Formula & Space group & Functional & Remark & m_h* (harmonic average over directions) [m_e] \\
\hline
PbSi₇C₈ & P4̄m2, No. 115 & optB88-vdW & doubtful & 0.818 \\
ordered Rb₀.₅Na₀.₅ZnP & P3̄m1, No. 164 & r2SCAN+rVV10 & - & 0.229 \\